According to r2SCAN, Ar bound to the N vacancy in MoN [#62] (remark: not checked against measurements; the small cell strains the interstitial, raising its energy) has a log₁₀ c_v for 50% Ar trapping at 100 °C (c_v in vacancies per host atom) of -55.0, a log₁₀ c_v for 50% Ar trapping at 400 °C (c_v in vacancies per host atom) of -30.5 and a log₁₀ c_v for 50% Ar trapping at 800 °C (c_v in vacancies per host atom) of -19.1.